First-principles data

Formula  Space group  Method  Remark  Mixing enthalpy with respect to C2/m CaAs₃ and C2/m CaP₃ [meV per atom]
Ca2As5P  Cm  TPSS  doubtful: it includes the strain energy of another functional's geometry  11.00